Computed values

low quartz (SiO2), Mg(Si)–C(O) pair, charge -1, spin 1/2, about C1 symmetry, nucleus: O with 2 Si at 1.61 to 1.63 Å, 2.88 Å from the atom with the most spin / r2SCAN on HSE06 geometries (remark: in a test radical the isotropic part was over 25% off the all-electron value) / ¹⁷O hyperfine coupling (Axx + Ayy + Azz)/3: -4.55 MHz / axial component of the ¹⁷O hyperfine tensor, (A∥ − A_iso)/2: -2.28 MHz